First-principles data

Compound; Symmetry; Case; Method; E_vac − E_CBM [eV]
SrThBr6; Pmma, orthorhombic; nanosheet, 2 layers; r²SCAN+rVV10; 4.1
TiGeO4(100) slab; I-4m2, tetragonal; 7.4 Å film; r²SCAN+SOC; 4.1
MgCdZn3Te5; -; (010) film, about 9 Å thick (on the ordered crystal's own axes), with O for the outermost Te; optPBE-vdW; 4.4
ordered In0.2Al0.8Sb(100) slab; I-4m2, tetragonal; 8.8 Å film; rev-vdW-DF2; 4.2